At the PET-OMAD-S (machine-learned potential) level, Mo2GaC [P-6m2] shows a Debye temperature from elastic wave velocities of 515.4 K.
According to PBEsol, CaHgCl2 [R-3m] has a Debye temperature from elastic wave velocities of 110.6 K.
At the PET-OMAD-S (machine-learned potential) level, Ga2 Se3 Te1 Zn1 [#1] shows a Debye temperature from elastic wave velocities of 241.3 K.
According to PET-OMAD-S+D3(BJ) (machine-learned potential), ordered In0.25Ga0.75Sb [#38] has a Debye temperature from elastic wave velocities of 221.1 K.
According to PBEsol, Au1 Na1 Se2 Sn1 [#13] has a Debye temperature from elastic wave velocities of 148.3 K.
At the SOGGA level, Cs2 K2 Sb2 Zn1 [#166] shows a Debye temperature from elastic wave velocities of 126.7 K.
According to PBEsol, Ag3 As11 [#8] has a Debye temperature from elastic wave velocities of 222.0 K.
At the PBEsol level, ordered BeHg0.5Zn0.5Se2 [#156] shows a Debye temperature from elastic wave velocities of 262.8 K.
At the PBEsol level, Ag1 Br6 Sr1 [#2] shows a Debye temperature from elastic wave velocities of 116.7 K.
According to PET-MAD-S 1.6 (machine-learned potential), ordered In0.75Ga0.25Sb [#25] has a Debye temperature from elastic wave velocities of 206.8 K.
According to PBEsol, Cs1 Mg1 Sb1 [#129] has a Debye temperature from elastic wave velocities of 170.9 K.
According to HSE06, ordered HgSn0.5Ge0.5P2 [#82] has a Debye temperature from elastic wave velocities of 285.5 K.
According to PBEsol, ordered AgI0.5Cl0.5 [#123] has a Debye temperature from elastic wave velocities of 157.4 K.
At the HSE06 level, Zr2MoWGe4Si4 [C222] shows a Debye temperature from elastic wave velocities of 492.4 K.
At the PBEsol level, Nb1 Ru4 Ti3 [#47] shows a Debye temperature from elastic wave velocities of 468.7 K.
At the r2SCAN level, YSc4GaN6 [P-3m1] shows a Debye temperature from elastic wave velocities of 728.7 K.